Computed values

| formula | space group | system | functional | remark | result |
|---|---|---|---|---|---|
| rhombohedral TlScK2Br6 | R3, No. 146 | - | PET-MAD-S 1.6+D3(BJ) (machine-learned potential) | - | lowest zone-center optical phonon frequency (negative if imaginary) 18.49 cm-1 |
| rhombohedral Al7Ta6 | R-3m, No. 166 | - | LDA | - | computed band gap E_g 0.0 eV |
| NbMnGa | I4mm | - | WC | doubtful: it includes the strain energy of another functional's geometry | E_form -0.1 eV/atom |
| monoclinic AlSCl | P2_1/m, No. 11 | - | LDA | - | isotropic shear modulus μ (Hill approximation) 11.04 GPa; E_VRH 27.98 GPa; Poisson's ratio ν_H in the Hill approximation 0.267 |
| monoclinic Ag3Ca2BaO6 | C2/m, No. 12 | - | MACE-MPA-0 (machine-learned potential) | without LO-TO splitting | highest Γ-point phonon frequency 494 cm-1 |
| hexagonal Ir3UB2 | P6/mmm, No. 191 | +1.5% axial strain in the [0001] direction | r2SCAN | - | magnetic moment per atom 0.3 Bohr magnetons per atom |
| cubic GaLuSc6O | F-43m, No. 216 | - | PBEsol | - | N(E) within ~0.2 eV of E_F 0.899 states/eV per atom |
| Mn2Fe3Tl4 | P-3m1 | at 12 GPa | rVV10 | - | computed band gap E_g 0.0 eV |
| NbTa5Mo6 | Immm | - | PBEsol | - | N(E) within ~0.4 eV of E_F 0.713 states/eV per atom |
| orthorhombic LaCdSrBaTe4 | Imma, No. 74 | Imma configuration, 50% heteroatomic pairs | SG4 | doubtful: it includes the strain energy of another functional's geometry | E_form -1.2 eV/atom |
| tetragonal Pb6ScCa | P4/mmm, No. 123 | - | PET-OMat-S (machine-learned potential) | - | isotropic shear modulus μ (Hill approximation) 11.93 GPa; E_VRH 32.72 GPa; second-order elastic constant C11 57.98 GPa; second-order elastic constant C12 38.05 GPa; second-order elastic constant C13 34.22 GPa; second-order elastic constant C33 54.48 GPa |
| cubic Y4NO3 | Pm-3m, No. 221 | - | r2SCAN | - | N(E) within ~0.2 eV of E_F 0.298 states/eV per atom; isotropic shear modulus μ (Hill approximation) 105.6 GPa; E_VRH 261.3 GPa; second-order elastic constant C11 353.6 GPa; second-order elastic constant C12 71.87 GPa; second-order elastic constant C44 86.98 GPa |
| trigonal Ti10Si6C | P-31m, No. 162 | - | PBEsol | - | cell volume per atom 14 Å³ per atom |
| tetragonal Fe9PdPt2 | P4/mmm, No. 123 | -0.5% axial strain in the [001] direction | r2SCAN | - | magnetic moment per atom 2.3 Bohr magnetons per atom |
| trigonal Mg2NbZr3C2 | P3m1, No. 156 | P3m1 configuration, 17% heteroatomic pairs | OFR2 | - | N(E) within ~0.4 eV of E_F 0.728 states/eV per atom |
| trigonal MnSrSeO6 | P312, No. 149 | - | TM | - | E_form -1.8 eV/atom |